CdIn<sub>6</sub>Cl<sub>8</sub> [R-3]
functional: HSE06
theoretical bandgap energy: 3.18 eV

C<sub>9</sub>H<sub>9</sub>F<sub>3</sub>N<sub>2</sub>O<sub>3</sub>S [P2<sub>1</sub>]
functional: r²SCAN+rVV10
energy above the hull (EAH): 269 meV per atom
cohesive energy E<sub>c</sub>: 4.76 eV atom⁻¹
ρ<sub>calc</sub>: 1.79 g cm⁻³

KNi(CO<sub>3</sub>)<sub>2</sub> [R-3]
functional: r²SCAN+U
width of the hyperbolic frequency range: 0.00 eV
⟨ε<sub>2</sub>^inter⟩ (800–2500 nm): 1.8

Ti<sub>2</sub>VMo [F-43m]
functional: r2SCAN
average Bader volume per Ti atom: 12.0 Å³
average Bader volume per V atom: 14.3 Å³
average Bader volume per Mo atom: 24.8 Å³

CaMnIn<sub>4</sub>Se<sub>8</sub> [R3m]
functional: r²SCAN+rVV10
occupied Se 4p band center relative to the Fermi level: -2.62 eV

Mg<sub>2</sub>PdBi [P4/mmm]
functional: r2SCAN
mean atoms-in-molecules (AIM) charge on Mg: 1.53 e
mean atoms-in-molecules (AIM) charge on Pd: -2.16 e
mean atoms-in-molecules (AIM) charge on Bi: -0.91 e

Rb2KTaSe4 [I-42m]
functional: r²SCAN+rVV10
DOS effective mass m<sub>d</sub>* of the conduction band: 1.1 mₑ
N<sub>c</sub> at 300 K: 3.1e+19 cm^-3
energy offset of the second conduction band from the first: 0.01 eV
hole eff. mass: 1.3 mₑ
valence-band density-of-states effective mass: 2.2 mₑ
VB effective density of states at 300 K: 8e+19 cm^-3

HfCoAl<sub>3</sub> [Pnma]
functional: r2SCAN
ħω_p (intraband, unscreened): 3.19 eV
minimum Drude plasma frequency over polarization directions: 2.16 eV
first (lowest) plasmon energy: 17.32 eV
percentage of solar radiation absorbed by an opaque slab: 47 %
visible light transmittance of a 10 nm film: 27 %
width of the hyperbolic frequency range: 0.00 eV

Sr<sub>3</sub>SnGe<sub>3</sub> [Cmcm]
functional: r2SCAN
electric field gradient (EFG) V<sub>zz</sub> at tin nuclei: -24.9 ×10²¹ V/m²
η<sub>Q</sub>(Sn): 0.19

HoInTe2 [R-3m]
functional: HSE06
remark: 4f levels left out
theoretical direct gap E<sub>g</sub>^dir: 1.31 eV

ZrNb<sub>2</sub>Mo [Immm]
functional: r2SCAN
CIE L*: 80
CIELAB a* (+ red, − green): 1
CIELAB yellow-blue coordinate b*: 3
C* (CIELAB color): 3

LaMgNi<sub>10</sub> [Pmmm]
functional: r2SCAN
electronic density of states at the Fermi level N(E<sub>F</sub>): 0.80 per eV per atom

LaY2Ag4Sn4 [Immm]
functional: r2SCAN
average volume per atom: 23.9 Å^3/atom

LaCoIrO<sub>6</sub> [P312]
functional: r²SCAN+U
elastic tensor component C<sub>11</sub>: 240 GPa
elastic tensor component C<sub>12</sub>: 124 GPa
elastic tensor component C<sub>13</sub>: 104 GPa
elastic tensor component C<sub>33</sub>: 186 GPa
elastic tensor component C<sub>44</sub>: 54.2 GPa
elastic tensor component C<sub>15</sub>: -22.8 GPa

BaPdInGe<sub>2</sub> [I4mm]
functional: r2SCAN
electric field gradient (EFG) V<sub>zz</sub> at germanium nuclei: 10.4 ×10²¹ V/m²
η<sub>Q</sub>(Ge): 0.74
absolute value of the nuclear quadrupole coupling constant of germanium: 49.4 MHz
highest nuclear quadrupole resonance frequency of germanium: 7.87 MHz

Cr<sub>2</sub>Se<sub>2</sub>ICl [Pmm2]
functional: r²SCAN+rVV10
effective mass of electrons along the crystallographic b axis: 0.21 mₑ
electron effective mass along the a axis: 8.9 mₑ
conduction-band effective mass along c: 15 mₑ